DFT results

r²SCAN+rVV10 run on InGeI3 (Pnma, orthorhombic) finished: net moment = 0.0 μB per atom
r2SCAN run on Zr4Ru7Ge6 (Im-3m) finished: net moment = 0.0 μB per atom
r2SCAN run on MgAu2F8 (P-1) finished: net moment = 0.0 μB per atom
r²SCAN+D4 run on (S4Br2)(BBr3)2 (P1, triclinic) finished: net moment = 0.0 μB per atom